DFT results

compound  symmetry  functional  result
ordered Hg0.8Zn0.2Se  R3m, No. 160  PBEsol+U  mean atomic volume 28 A^3/atom
CaSrN2H  P-1, No. 2  rVV10  density of states within about 0.4 eV of the Fermi energy 0.388 states/eV per atom